* HgZn3Se2Te2 [R3m]: SCAN+rVV10 (remark: doubtful: it includes the strain energy of another functional's geometry) formation enthalpy -0.44 eV per atom
* K3AgC4N4 [R3c]: r2SCAN+D3(BJ)-ATM formation enthalpy -0.27 eV per atom
* ZrTiCu [Imma]: vdW-DF2 (remark: doubtful: it includes the strain energy of another functional's geometry) formation enthalpy 0.00 eV per atom
* TiTaCu [P4/nmm]: SCAN (remark: doubtful: it includes the strain energy of another functional's geometry) formation enthalpy -0.09 eV per atom
* Zr4PtCu [I422]: MACE-MPA-0 (machine-learned potential) formation enthalpy -0.45 eV per atom
* RbAg3Se2 [P-3m1]: GGA-PBEsol formation enthalpy -0.37 eV per atom
* LaTaNbRu3 [I4/mmm]: HSE06 hybrid DFT formation enthalpy -0.44 eV per atom
* V5Al [Cmmm]: PET-OMat-S (machine-learned potential) formation enthalpy -0.11 eV per atom
* Heusler MnCo2Ti [Fm-3m]: GGA-PBEsol formation enthalpy -0.27 eV per atom
* MgLuNO [P4/mmm]: DFT-LDA (remark: doubtful: it includes the strain energy of another functional's geometry) formation enthalpy -2.45 eV per atom
* Ba2La2Ag2SeS5 [Cm]: DFT-LDA (remark: doubtful: it includes the strain energy of another functional's geometry) formation enthalpy -1.68 eV per atom
* RuPtO4 [Cmmm]: GGA-PBEsol formation enthalpy -0.84 eV per atom
* MgYInCu [F-43m]: PET-OMat-S (machine-learned potential) formation enthalpy -0.28 eV per atom
* Ti2Ru [P4/mmm]: OFR2 formation enthalpy -0.52 eV per atom
* wurtzite BeSe [P63mc]: PET-MAD-S 1.6+D3(BJ) (machine-learned potential) formation enthalpy -0.92 eV per atom
* Ir2CuZn3 [Cmmm]: HSE06 hybrid DFT formation enthalpy -0.26 eV per atom
* Ti5Pt3 [Im-3m]: PET-OMAD-S (machine-learned potential) formation enthalpy -0.72 eV per atom
* Ta4WV [P4/mmm]: HSE06 hybrid DFT formation enthalpy -0.04 eV per atom
* ScGa5N6 [Cm]: r2SCAN+D3(BJ)-ATM (remark: doubtful: it includes the strain energy of another functional's geometry) formation enthalpy -0.85 eV per atom
* ScZr4Tl [Cmmm]: r2SCAN+rVV10 formation enthalpy -0.15 eV per atom
* In5As3SO2 [Pmm2]: PBEsol+D3(BJ) (remark: doubtful: it includes the strain energy of another functional's geometry) formation enthalpy -0.44 eV per atom
* Si3As4 [P63/m]: PET-OMat-S (machine-learned potential) formation enthalpy 0.21 eV per atom
* Si2GeP4 [Imma]: MACE-MPA-0 (machine-learned potential) formation enthalpy 0.09 eV per atom
* MgScCuPt [P4mm]: HSE06 hybrid DFT (remark: doubtful: it includes the strain energy of another functional's geometry) formation enthalpy -0.70 eV per atom